Calculated properties

Task: estimate the HSE06 result for monoclinic HgPbTe2 (space group #12).
Answer: calculated band gap 0.0 eV

Task: estimate the PBE0 result for tetragonal GaNaTe2 (space group #115) (-0.5% biaxial strain in the (001) plane).
Answer: onset of strong absorption (10 per μm) 3.581 eV, reflectance at 589 nm 19.25 %, refractive index at 589 nm 2.559, extinction coefficient at 589 nm 0.104, refractive index at 193 nm 2.553 and extinction coefficient at 193 nm 1.646